When AuLiSb in F-43m is calculated with DFT-r2SCAN, the E_form is -0.34 eV/atom.
When Mg2CdCl6 in P-31m is calculated with HSE06+D3, the E_form is -1.85 eV/atom.
When ScMgZn2 in Fm-3m is calculated with DFT-r2SCAN, the E_form is -0.34 eV/atom.
When Ti4Hg3SrO12 in R-3 is calculated with DFT-r2SCAN, the E_form is -2.45 eV/atom.
When Sb2TeSe2 in R3m is calculated with r2SCAN+rVV10, the E_form is -0.23 eV/atom.
When PbLa2Se in P4/mmm is calculated with r2SCAN+rVV10, the E_form is -1.53 eV/atom.
When LiGeTaO5 in P21/c is calculated with r2SCAN+rVV10, the E_form is -2.54 eV/atom.
When IrAlO3 in P63/mmc is calculated with DFT-HSE06, the E_form is -1.88 eV/atom.
We ran r2SCAN+rVV10 on Ti2TaSb in Ama2 and found that its E_form is -0.35 eV/atom.
In the lab, Zn3P2O8 (phase not stated) shows a formation enthalpy of -2.306 eV/atom (298 K). We ran DFT-HSE06 on Zn3P2O8 in P-1 and found that its E_form is -2.05 eV/atom.
We ran DFT-PBEsol on Th2N in R-3m and found that its E_form is -0.90 eV/atom.
When Sn5AlNa in P21 is calculated with r2SCAN+rVV10, the E_form is -0.06 eV/atom.
Experimentally, SF7B (phase not stated) has a formation enthalpy of -2025 kJ/mol (298 K). We ran r2SCAN+rVV10 on SF7B in F23 and found that its E_form is -2.33 eV/atom.
We ran DFT-r2SCAN on NiBe3 in Fm-3m and found that its E_form is -0.26 eV/atom.
When ordered RuTe1.5Se0.5 in P21 is calculated with DFT-HSE06, the E_form is -0.56 eV/atom.
When NiBe4Zn in F-43m is calculated with DFT-r2SCAN, the E_form is -0.23 eV/atom.